compound, space group, case, method, remark, result, measured
amorphous indium gallium zinc oxide with an atomic ratio of In:Ga:Zn = 2:2:1, -, "O atom (bonded to 3 In; 3.07 Å from the defect) at interstitial H (charge -1; as a hydroxyl; nearest metals Ga at 2.7 Å, Zn at 2.7 Å, In at 2.9 Å, In at 2.9 Å and In at 3.1 Å)", LAK on r2SCAN geometries, "such values missed their lab check; a learned potential made the glass; metals trap two of the electrons, and in HSE06 such forms are almost never as stable as charge +1", quadrupole coupling C_Q of ¹⁷O 3.55 MHz, -
InGaZnO4, P2/m, "Hf on In's site next to Zn on Ga's site, Ga and Zn ordered in rows, charge 0, on the In site with 6 O at 2.17 to 2.23 Å, atom: Zn with 5 O at 1.99 to 2.15 Å, part of the defect", HSE06 ΔSCF on r2SCAN geometries, "such values missed their lab check, which had only other elements", core-level Zn 2p binding-energy shift (relative to the perfect crystal) -0.29 eV, -
an isolated pair of neutral N and Os atoms, -, "lowest electronic state found, classical scattering by the repulsive part of the potential, by centre-of-mass energy", scalar-relativistic PBE0, not checked against measurements, momentum-transfer cross section (at 100 eV) 2.60 Å²; momentum-transfer cross section (at 300 eV) 1.66 Å²; momentum-transfer cross section (at 1000 eV) 0.871 Å²; momentum-transfer cross section (at 3000 eV) 0.417 Å², -
bare Al(111) slab, -, "C atom (in C8H10O2Ru; bonded to 3 H and C; one of 2 alike) of the adsorbed product of the step Ru(dmbd)(CO)3 → Ru(dmbd)(CO)2* + CO* (dmbd = 2,3-dimethylbutadiene), areal coverage of 0.91 per square nanometer", r2SCAN ΔSCF on r2SCAN+rVV10 geometries, "its lab check passed, but had no case like this; the product may have lower forms", "core-level C 1s binding energy (from the Fermi level, calibrated to one measured line) 285.16 eV", -
Si-I, -, "substitutional tantalum dopant (Ta_Si), charge -1, spin 1, about Td symmetry, nucleus: Si with 4 Si at 2.35 to 2.36 Å, 7.72 Å from the atom with the most spin, mean of 12 alike", r2SCAN on HSE06 geometries, -, net spin on the atom (in its Voronoi cell) 0.002 electrons, -
the reaction CH3CH2CH3* → CH3CH2CH2* + H* on Al/Ni-terminated NiAl(110), -, -, RPBE//rev-vdW-DF2, "the reactant is unbound in this method, so this means little", activation barrier from the adsorbed reactant 1.67 eV, -
SiI₂CH₂CHCH₂ adsorbed on Ni-terminated δ-Ni₂Si(100) (axes b < a < c), -, -, rev-vdW-DF2, -, longest Si-I bond length within the adsorbate 2.85 Å, -
isolated system of one neutral oxygen atom and one neutral neon atom, -, "most stable electronic state found, E = 0 for the dissociated atoms", scalar-relativistic PBE0, not checked against measurements, interaction energy (0.07 Å apart) 10408.8 eV; interaction energy (0.1 Å apart) 6186.3 eV; interaction energy (0.125 Å apart) 4335.5 eV; interaction energy (0.15 Å apart) 3187.1 eV; interaction energy (0.2 Å apart) 1919.5 eV; interaction energy (0.25 Å apart) 1261.6 eV, -
Cu, Fm3̄m, "(111) cleavage through a layer of substitutional Bi on Cu sites, 1 Bi per 4 primitive in-plane unit cells (planar density 4.52 × 10¹⁴ cm⁻²), electrically neutral cell, fracture plane between layers initially 2.06 Å apart", RPBE on rescaled r2SCAN geometries, the same calculation in r2SCAN missed its lab check; the guests by themselves already part the crystal, "change in the relaxed work of separation per Bi atom (its segregation energy from the crystal to the new surface, negative if it embrittles) -2.45 eV; relative change in the relaxed work of separation (from the pure crystal's) -75.5 %", -
CH₃CH₂CH₂(ads) → CH₃CHCH₂(ads) + H(ads) on the Ir(111) surface, -, -, optB88-vdW//rev-vdW-DF2, the same calculation in rev-vdW-DF2 missed its lab check, activation barrier from the adsorbed reactant 0.46 eV, -
SiH₂ adsorbed on the amorphous HfO₂ surface carrying 6.7 OH per square nanometre, -, "coverage 0.84 per nm², reacted: SiOH3 (with OH from the surface, on O)", RPBE-D3//r2SCAN+rVV10, "not checked against measurements; one small patch, and a learned potential made the glass; other products may be lower", reactive adsorption energy from the gas (negative if exothermic) -0.94 eV, -
amorphous indium gallium zinc oxide with an atomic ratio of In:Ga:Zn = 1:1:2, -, "Zn atom (neighbours O at 1.86, 1.87 and 1.99 Å; nearest metal In at 2.70 Å; 2.47 Å from the defect) at an O vacancy holding one H (charge 0; as H on metal; the missing O was bonded to 1 In, 1 Ga and 2 Zn; nearest metals Ga at 1.8 Å, Zn at 2.3 Å, In at 2.5 Å, Zn at 2.5 Å and Ga at 3.4 Å)", r2SCAN, not checked against measurements; a learned potential made the glass; the isotropic part lacks core polarization; this form is never the stable one in HSE06, isotropic ⁶⁷Zn hyperfine coupling 5.9 MHz; principal ⁶⁷Zn hyperfine value (smallest in size) -5.3 MHz; principal ⁶⁷Zn hyperfine value (middle in size) 5.7 MHz; principal ⁶⁷Zn hyperfine value (largest in size) 17.3 MHz, -
wurtzite AlN, -, "platinum-for-aluminum substitution (Pt_Al), ground-state configuration in each charge state", HSE06, not checked against measurements, "relaxation volume (charge -1, Fermi level at the valence band top) 8.8 Å³; relaxation volume (charge -1, Fermi level at the conduction band bottom) 1.8 Å³; slope of the formation energy with tensile biaxial strain in the (001) plane (charge -1, Fermi level at the valence band top) -280 meV/%; slope of the formation energy with tensile strain under uniaxial stress along [100] (charge -1, Fermi level at the valence band top, minimum over orientations) -116 meV/%; slope of the formation energy with tensile strain under uniaxial stress along [100] (charge -1, Fermi level at the valence band top, maximum over orientations) -66 meV/%", -
formation of RuH(O)₃(OH) from RuO₄ and H₂ via gas-phase addition, -, -, PBE0-D3(BJ)//ωB97X-D3(BJ), "not checked against measurements; a species has a lower, rearranged form", reaction enthalpy at 298 K 42.3 kJ/mol, -
bare TiN(100), -, "reaction Mo(NtBu)2(NMe2)2 → C12H29MoN4* + H* (by C-H scission, with the H going to the surface's N; Mo(NtBu)2(NMe2)2 = bis(tert-butylimido)bis(dimethylamido)molybdenum), 1.78 nm² cell", r2SCAN+rVV10, other bonds change too, Bader charge of the reacting Ti atom at the transition state 1.89 e; Bader charge of the reacting N atom at the transition state -1.71 e; Bader charge of the reacting C atom at the transition state -0.39 e; Bader charge of the reacting H atom at the transition state 0.37 e, -
isolated system of one neutral manganese atom and one neutral hafnium atom, -, "lowest electronic state found, interaction energy divided by the bare nuclear Coulomb repulsion", scalar-relativistic r2SCAN, not checked against measurements, screening function (0.3 Å apart) 0.115; screening function (0.35 Å apart) 0.0889; screening function (0.4 Å apart) 0.0688; screening function (0.45 Å apart) 0.0536; screening function (0.5 Å apart) 0.0424; screening function (0.6 Å apart) 0.0273, -
formation of [HfF₃(OH)₃]²⁻ from [HfF₂(OH)₄]²⁻ and HF in aqueous solution with release of H₂O, -, -, DLPNO-CCSD(T)/CBS//B3LYP-D4 plus ωB97M-V/SMD solvation with no outer waters, "not checked against measurements, and ωB97M-V/SMD's mean absolute error on binding constants is 8.1 log units", log10 of the equilibrium constant at 25 °C 12.1, -
"GaN(0001), with OH on three in four of the top Ga atoms and H2O on the rest", -, "band of the O-H stretch of hydrogen-bonded OH2 bonded to Ga (the 4th highest in wavenumber of 5 such; 2 modes per cell), 1.0 nm² cell", PBEsol, the slab has an unscreened polarization field, mean length of the stretching bonds 1.053 Å, -
Mo, Im3̄m, "1/2⟨111⟩ pure edge dislocation, b = 1/2⟨111⟩, line direction ⟨112⟩, slip plane (110), periodic dislocation dipole, core separation 24 Å", RPBE on PBEsol geometries, not checked against measurements, line energy (core and elastic parts) 1.536 eV/Å, -
polar o-Hf₀.₅Zr₀.₅O₂ with 6.25% of the cations replaced by La and 1.56% of the O sites left vacant as compensation, -, "ε = +1% (biaxial), (111) film, Hf₁₅Zr₁₅La₂O₆₃ SQS supercell, uniform P reversal along the tetragonal-mediated path", HSE06 on r2SCAN+rVV10 geometries, "not checked against measurements; the tetragonal structure is no minimum here, so the path may pass by others", switching barrier 56.5 meV per formula unit, -
low-cristobalite SiO₂ (101) facet terminated by single silanols at 4.9/nm², -, "Cl atom (in C3H7Cl3MoO; bonded to Mo; accepting an H bond from O; one of 3 alike) of the adsorbed product of the step O-MoCl4* + iPrOH → O-MoCl3(OiPr)* + HCl (earlier: MoCl5 binds at O-H and loses Cl as HCl), areal coverage of 0.61 per square nanometer", PBEsol ΔSCF on r2SCAN+rVV10 geometries, "its lab check passed, but had no case like this; the product may have lower forms", "core-level Cl 2p3/2 binding energy (from the vacuum level of the adsorbate-free surface, calibrated to one measured line) 204.42 eV", -
Zr4Al3, P6/mmm, "(10-10) top surface, current along [0001], single crystal with fully diffuse surfaces", r2SCAN + a Boltzmann size-effect model, not checked against measurements; its bulk resistivity comes from a calculation that missed its lab check, thin-film resistivity at 295 K (5 nm thick) 18.0 μΩ cm; thin-film resistivity at 295 K (10 nm thick) 16.5 μΩ cm; thin-film resistivity at 295 K (20 nm thick) 15.6 μΩ cm, -
gaseous triethylborane (BEt3), -, "C atom (bonded to 2 H, C and B; one of 3 alike), isolated molecule", HSE06 ΔSCF on r2SCAN+rVV10 geometries, -, "core-level C 1s binding energy (from the vacuum level, calibrated to one measured line) 289.80 eV; core-level C 1s binding-energy shift (relative to C bonded to 4 H in gaseous CH4) -1.04 eV", -
an O vacancy holding two H in amorphous In-Zn oxide (In:Zn = 2:1), -, mean over sites, HSE06 (relaxed in HSE06), a learned potential made the glass; not checked against measurements; in r2SCAN it would probably ionise first at some sites, "lowest single-hop barrier (charge 0, H moves among the metals) 0.92 eV", -
regular hafnium-oxygen bond near the interface of amorphous HfO₂ on amorphous In₂O₃, -, "2.0 Å into the amorphous HfO2 from interface 1, total charge 0, reaction: Hf-O + H2 → Hf-H + H-O", r2SCAN+rVV10, one path at one site in one model; an end point may not be fully relaxed; not checked against measurements, energy of the initial state relative to the neutral site alone and H2 in the gas 0.36 eV; energy of the transition state relative to the neutral site alone and H2 in the gas 1.74 eV, -
"Si0.5Ge0.5(100)-(2×1), with one Cl on each dimer atom", -, "etch step (*Si)2GeCl2 + Cl(g) → (*Si)GeCl3 + *Si• (Cl• breaking the Ge-Si back bond, from the Ge side; once the site has reacted with 1 Cl2), at a site where one Ge atom starts bonded to Cl at 2.14, Cl at 2.24, Si at 2.37, Si at 2.46 Å, 1.22 nm² cell", HSE06-D3(BJ)//r2SCAN+rVV10, not checked against measurements; includes the strain of a crowded layer; one random arrangement of the alloy; without the halogen atom's spin-orbit coupling, adsorption energy before reaction (negative if bound) -0.22 eV, -
cyclo[CH(O)CH₂CHCHCHCH]_ad + O_ad → cyclo[CCHCH₂CH(O)CHCH]_ad + OH_ad on the (101̄5) surface of Ru, -, -, harmonic transition-state theory on RPBE//rev-vdW-DF2, -, "log10 of the forward rate constant in s⁻¹ (200 °C, per site at unit coverages) -1.0; log10 of the forward rate constant in s⁻¹ (300 °C, per site at unit coverages) 1.4; log10 of the forward rate constant in s⁻¹ (400 °C, per site at unit coverages) 3.2; log10 of the backward rate constant in s⁻¹ (300 °C, per site at unit coverages) 6.4", -
the gas-phase reaction Si(NHMe)(NMe2)3 → Si(NMe2)3 + NHMe, -, -, ωB97M-V//PBE0-D3(BJ), not checked against measurements, bond dissociation enthalpy at 298 K 445.4 kJ/mol; Gibbs energy of reaction at 298 K and 1 bar 386 kJ/mol; Gibbs energy of reaction at 500 K and 1 bar 345 kJ/mol; Gibbs energy of reaction at 700 K and 1 bar 305 kJ/mol, -
interstitial H in amorphous In-Ga-Zn oxide (In:Ga:Zn = 5:1:3), -, "charge -1, as a hydroxyl whose O is bonded to Zn at 2.17 Å, In at 2.21 Å, In at 2.28 Å, with the next O 1.82 Å from H", r2SCAN, a learned potential made the glass; this method's wavenumbers just missed their lab check, harmonic O-H stretch wavenumber 3217 cm-1; O-H bond length 0.994 Å; Bader charge of H 0.61 e, -
a-In-Ga-O (cation ratio In:Ga = 2:1), -, "O atom (neighbours Ga at 1.86 Å (which has 4 O), In at 2.04 Å (5 O), In at 2.13 Å (6 O); 3.12 Å from the defect) at an O vacancy holding one H (charge -1; as H on metal; the missing O was bonded to 2 In and 1 Ga; nearest metals In at 1.8 Å, In at 2.2 Å, Ga at 2.9 Å, Ga at 3.2 Å and Ga at 3.2 Å)", r2SCAN, "such values missed their lab check; a learned potential made the glass; it may ionize in a larger cell; metals trap two of the electrons, and in HSE06 such forms are almost never as stable as charge +1", quadrupole coupling C_Q of ¹⁷O 5.38 MHz; field-gradient asymmetry η 0.75, -
zinc blende GaN with Zn on 25% of the cation sites and Ti on 25% of the cation sites, -, "stress-free, one quasi-random Ga24Zn12Ti12N48 cell", LDA, the same calculation in HSE06 missed its lab check, computed band gap (counting any defect levels) 1.0 eV, -
AuPb₃, I4̄2m, -, r2SCAN, -, lattice constant a 12.122 Å; lattice constant c 5.987 Å, "a = 11.958, c = 5.878 Å (tetragonal, diffraction)"